Simulation summary

Task: estimate the DFT (r2SCAN) result for indium β-alumina (Al₁₁InO₁₇) ((10-10) plane strained biaxially by +1%).
Answer: lowest optical phonon at the zone centre (negative if imaginary) 38.03 cm⁻¹, mean electronic relative permittivity 3.068 and long-wavelength refractive index (mean over directions) 1.752

Q: What does PET-OMat-S (machine-learned potential) give for Zn₂Si₂P₃Sb (#5)?
A: The lowest optical phonon at the zone centre (negative if imaginary) is 84.67 cm⁻¹.

Q: What does PET-OMat-S (machine-learned potential) give for Ga₂NiCo₄Ru (#166)?
A: The lowest optical phonon at the zone centre (negative if imaginary) is 103.3 cm⁻¹.

Task: estimate the MACE-MPA-0 (machine-learned potential) result for PdMgO₃ (#194).
Answer: lowest optical phonon at the zone centre (negative if imaginary) -92.51 cm⁻¹